Calculated properties

diamond cubic Si in Fd-3m, Al on Si's site next to Zn on Si's site, charge 0, spin 1/2, about Cs symmetry, nucleus: Si with 4 Si at 2.35 to 2.36 Å, 3.8 Å from the atom with the most spin, mean of 2 alike by r2SCAN on HSE06 geometries (remark: the cell is far too small for this state; the isotropic part lacks core polarization) -> ²⁹Si Fermi contact term -7.30 MHz, anisotropic part b of the silicon-29 hyperfine interaction (where A∥ = a + 2b) -3.24 MHz